DFT results

compound, space group, method, remark, mixing enthalpy with respect to P42/mnm Zr₂O and P42/mnm Hf₂O [meV/atom]
ordered Hf₁.₅Zr₀.₅O, Imma, r2SCAN, doubtful: the cell and its end members may not have kept one structure, 1.375